Experimentally, Ti0.5Nb0.5 (alloy, Im-3m) has a Young's modulus of 85 GPa (polycrystal, annealed 800 °C and water quenched).
Task: estimate the r2SCAN result for orthorhombic TiNb (space group Cmmm, no. 65).
Answer: shear elastic modulus 33 GPa and Young's modulus E 91 GPa